First-principles data

In2AlBAs4 (space group Amm2, no. 38) | TASK (remark: doubtful: the gap is so narrow that the bands may be inverted) | directionally averaged hole effective mass (harmonic mean): 0.065 m₀
SiCN2 (space group Pmn21, no. 31) | r²SCAN | directionally averaged hole effective mass (harmonic mean): 0.580 m₀ | largest normal-mode wavenumber at the simulation cell's Brillouin-zone center: 1189 cm^-1 | mixing energy relative to CN and SiN in the Pnnm structure: 251.9 meV/atom
Si3CO8 (space group P1, no. 1) | PBEsol (remark: doubtful) | directionally averaged hole effective mass (harmonic mean): 5.598 m₀
BeIn2SiN4 (space group I-42m, no. 121) | r²SCAN | directionally averaged hole effective mass (harmonic mean): 0.441 m₀